First-principles data

With r2SCAN+rVV10, we obtain for the band of the rock of CH3 bonded to C (mixed with the C-C stretch of CH3 bonded to C; rock of CH3 bonded to N; the 2nd highest in wavenumber of 4 such; 4 modes per cell) at the reacting site after the step Si-H* + Hf(NEtMe)4 → Si-Hf(NEtMe)3* + HNEtMe on (2×1)-reconstructed Si(100) surface with each dimer atom capped by a single H (cell area 1.2 nm²) (remark: the product may have lower forms) a harmonic vibrational frequency (intensity-weighted average) of 1078 cm-1. With r2SCAN, we obtain for a complex of carbon replacing oxygen and strontium replacing hafnium in monoclinic hafnium(IV) oxide (P2_1/c) (charge -1, at a 3-fold site of O, C1 symmetry, local vibrational mode: the only one, mainly a stretch of O-C) (remark: its lab check passed, but had no case like this) a wave number within the harmonic approximation of 873 cm-1, a harmonic vibrational wavenumber after ¹²C → ¹³C isotopic substitution of the defect's C of 849 cm-1 and a ¹⁸O-labelled mode wavenumber in the harmonic approximation (label replacing one ¹⁶O at 1.48 Å from the C of the defect) of 863 cm-1. Calculations on the band of the Si-O stretch of OH bonded to Si (mixed with the bend of OH bonded to Si; motion of the slab's own bonds; the higher in wavenumber of 2 such; one mode per cell) at the reacting site after the step O-H* + SiH3(NiPr2) → O-SiH3* + HNiPr2 on a-SiO2 terminated by OH at an areal density of 4.1 nm⁻² (cell area 1.5 nm²) with rev-vdW-DF2 (remark: such values missed their lab check in r2SCAN+rVV10; one small patch, and a learned potential made the glass; the product may have lower forms) yield a wave number (harmonic) of 1037 cm-1. With RPBE at r2SCAN's lattice, we obtain for a complex of hafnium replacing silicon and a silicon-on-nitrogen antisite in beta-trisilicon tetranitride (P6_3/m) (charge +4, Cs symmetry, local vibrational mode: the highest of 4 found about its light atoms, mainly a stretch of N-Si) (remark: further local modes may be missing; may lie within the host's longitudinal optical band) a wave number within the harmonic approximation of 1140 cm-1. Calculations on the band of the symmetric Al-O stretch of O bonded to two Al and Hf (mixed with the Hf-O stretch of O bonded to two Al and Hf; skeletal bend at Al bonded to six O; one mode per cell) at the reacting site after the step O-H* + Hf(OMe)4 → O-Hf(OMe)3* + MeOH on hydroxyl-covered (0001) face of alpha-Al2O3 with 15.3 bridged OH groups/nm² (cell area 1.4 nm²) with rev-vdW-DF2 (remark: such values missed their lab check in r2SCAN+rVV10; the product may have lower forms; less sure, as it couples to atoms that were held) yield a wave number (harmonic) of 749 cm-1.